{"compound": "rearranged form of fluorinated α-Al2O3(1-102), with terminal F and bridging F, after adsorbing 3.3 HF per nm²", "system": "1.22 nm² cell", "method": "r2SCAN+rVV10", "remark": "a rebuilt layer, which a real surface needn't reach", "number of broken back bonds in the cell": 17}
{"compound": "cobalt monosilicide (CoSi)", "space_group": "P2₁3", "system": "interstitial nitrogen atom (Nᵢ), most stable site, N next to 2 Si and 3 Co, N taken from N2 gas", "method": "PBEsol on rescaled r2SCAN geometries", "remark": "not checked against measurements", "solution energy (without zero-point energy) [eV]": 2.72, "solution energy (with zero-point energy from r2SCAN) [eV]": 2.77}
{"compound": "tungsten (W)", "space_group": "Im-3m", "system": "substitutional V on the W site at the 1/2⟨111⟩ 71° mixed dislocation, Burgers vector 1/2⟨111⟩, line along ⟨111⟩, glide plane (110), one defect per 8.2 Å of line", "method": "r2SCAN on PBEsol geometries", "remark": "this method missed its lab check", "binding energy to the dislocation (positive if they attract) [eV]": 0.43}
{"compound": "a-InGaZnO₄ at a low density of 5.24 g/cm³", "system": "metal with a share of the trapped electrons at interstitial H (charge -1; with two electrons trapped on metals)", "method": "HSE06 ΔSCF on r2SCAN geometries", "remark": "not checked against measurements; a learned potential made the glass; without the cell's charged background, about 0.2 eV higher per unit of positive charge; most sites include a lasting rearrangement of the glass; most sites are probably less stable than at charge +1", "core-level Ga 2p binding-energy shift (relative to its element's mean in the defect-free film, mean over 11 sites where that is Ga) [eV]": -0.40, "core-level Ga 2p binding-energy shift (relative to its element's mean in the defect-free film, lowest of 11 sites where that is Ga) [eV]": -0.77, "core-level Ga 2p binding-energy shift (relative to its element's mean in the defect-free film, highest of 11 sites where that is Ga) [eV]": -0.16}
{"compound": "pre-reaction complex of the gas-phase ligand exchange GaH(CH₃)₂ + AlH₃ → GaH₂(CH₃) + AlH₂(CH₃)", "system": "singlet", "method": "ωB97M-V//ωB97X-D3(BJ)", "remark": "not checked against measurements", "enthalpy at 298 K relative to the separated reactants [kJ/mol]": -120.5}
{"compound": "rhombohedral YOF", "space_group": "R-3m", "system": "Se on F's site", "method": "DD-RSH-CAM", "remark": "an unsure finite-size correction; the host's gap may be too wide; this method missed its lab check", "transition level above valence band (+5/+1) [eV]": 3.14, "transition level below conduction band (+5/+1) [eV]": 5.38}
{"compound": "gas-phase dissociative ionization e⁻ + Cu(nacnac)(OH2) → Cu(OH2)⁺ + nacnac + 2 e⁻", "system": "nacnac: N,N'-dimethyl-2,4-pentanediiminato", "method": "ωB97M-V//ωB97X-D3(BJ)", "remark": "not checked against measurements", "thermochemical threshold energy at 0 K [eV]": 9.78}
{"compound": "pristine Au(111)", "system": "surface Au atom (bonded to 9 Au, and to Mo of the adsorbate; level with the adsorbate-free surface's top heavy atom; one of 2 alike) beside the adsorbed product of the step MoO2Cl2 → MoO2Cl* + Cl*, coverage 0.86 per nm²", "method": "r2SCAN ΔSCF on r2SCAN+rVV10 geometries", "remark": "its lab check passed, but had no case like this; the real surface's full reconstruction is left out; the product may have lower forms", "core-level Au 4f7/2 binding energy (from the Fermi level, calibrated to one measured line) [eV]": 83.69, "core-level Au 4f7/2 binding-energy shift (relative to the substrate's own line) [eV]": -0.25, "initial-state part of the Au 4f7/2 shift (relative to the substrate's own line) [eV]": -0.20, "final-state (screening) part of the Au 4f7/2 shift (relative to the substrate's own line) [eV]": -0.05}